Simulation summary

MnCo4Pd (space group P2/m), (1 1 0) surface plane, d_slab = 4.4 Å by LDA+SOC => density of states N(E) averaged over approximately EF ± 0.2 eV 1.350 states/eV per atom, largest local magnetic moment (spin contribution) 3.676 μB, max. abs. orbital moment on a single atom 0.145 μB
Mg3Gd2Ni2 (space group Cmmm), (1 1 0) surface plane, d_slab = 11.4 Å by HSE06 hybrid DFT => density of states N(E) averaged over approximately EF ± 0.2 eV 0.490 states/eV per atom, spin polarization ratio near the Fermi energy 16.79 %, largest local magnetic moment (spin contribution) 7.196 μB
SrLu2O4 (strontium lutetium oxide) (space group Fddd), Ba_Sr defect, substitution level 1/4 by DD-PBE0 => calculated largest energy gap near the Fermi level 5.428 eV, calculated E_gap (HOMO-LUMO) 5.428 eV
Na2CaGeBr6 (space group R3) by revPBE0 => calculated largest energy gap near the Fermi level 5.162 eV, calculated E_gap (HOMO-LUMO) 5.162 eV
Pd4Ag3, (101) film, about 8 Å thick ({771} on the underlying cubic axes), with Mg for the outermost Ag by r2SCAN meta-GGA => calculated energy gap 0.00 eV
HfRh3Ge2 (space group P63/mmc), neutral Rh interstitial, 36-atom cell by r2SCAN+D3(BJ) => density of states N(E) averaged over approximately EF ± 0.4 eV 0.355 states/eV per atom
ordered Ta0.625Nb0.375 (space group P4/mmm), (1 1 0) surface plane, d_slab = 11.6 Å by r2SCAN meta-GGA => γ_surf 2.43 J m-2
Sc3Ru2IrAl3 (space group P-62m), (10-10) surface plane, d_slab = 11.7 Å by rev-vdW-DF2 (remark: doubtful: it includes the strain energy of another functional's geometry) => γ_surf 1.77 J m-2
Pd5Au2Zn2 (space group C2/m), (100) surface, 11.2 Å film by GGA-PBEsol => γ_surf 1.64 J m-2
ZrGeSeTe3 (space group Cmc21), isolated sheet, thickness 1 layer by HSE06+D3 => electron affinity (EA) 3.67 eV
SrLaCoH6 (space group F-43m), La_i⁰ defect, periodic cell with 36 atoms by r2SCAN meta-GGA (remark: doubtful) => net μ_spin per cell 11 μB
ZrTi5C6 (space group C2/m), P_C defect (site 1 of 2), substitution level 1/18 by r2SCAN meta-GGA => density of states N(E) averaged over approximately EF ± 0.4 eV 0.157 states/eV per atom
Sc2Co2Zn (space group Immm), (1 0 0) surface plane, d_slab = 9.8 Å by GGA-PBEsol => work function 3.92 eV
LaPdAg2In4 (space group R-3m), (10-10) surface plane, d_slab = 5.4 Å by r2SCAN+SOC => work function 3.84 eV
HgIn2PbCl4 (space group C2/m), Cd_In defect, substitution level 1/6 by r2SCAN meta-GGA => cell length a 12.53 angstrom, lattice parameter b 4.454 angstrom, cell length c 9.019 angstrom, change in average atomic volume -4.036 %
SrPtIn (space group Pnma) by GGA-PBEsol => density of states N(E) averaged over approximately EF ± 0.4 eV 0.514 states/eV per atom